YScRh2 in Fm-3m by r2SCAN => nearest neighbours (Sc–Rh) 2.87 Å, nearest neighbours (Y–Rh) 2.87 Å
tetragonal radium magnesium ruthenium hydride (RaMg2RuH8) in P4_2/mmc, tetragonal by r2SCAN => nearest neighbours (Ru–H) 1.68 Å, nearest neighbours (Mg–H) 1.96 Å, nearest neighbours (Ra–H) 2.72 Å
orthorhombic Sr2MgAg3 intermetallic in Fmmm, orthorhombic by r2SCAN => nearest neighbours (Mg–Ag) 2.74 Å, nearest neighbours (Sr–Ag) 3.45 Å
orthorhombic copper fluoride (Cu2F3) in Imm2, orthorhombic by r2SCAN+U => nearest neighbours (Cu–F) 1.99 Å
ScHfGe in P4/nmm by r2SCAN => nearest neighbours (Sc–Ge) 2.83 Å, nearest neighbours (Hf–Hf) 2.87 Å
cubic double perovskite strontium magnesium molybdate by r2SCAN => nearest neighbours (Mo–O) 1.91 Å, nearest neighbours (Mg–O) 2.04 Å, nearest neighbours (Sr–O) 2.79 Å
zavaritskite (bismuth oxyfluoride) in P4/nmm, tetragonal by r2SCAN => nearest neighbours (Bi–O) 2.34 Å, nearest neighbours (Bi–F) 2.58 Å
BaMg3Ir in Pm-3m by r2SCAN => nearest neighbours (Mg–Ir) 2.57 Å, nearest neighbours (Ba–Mg) 3.63 Å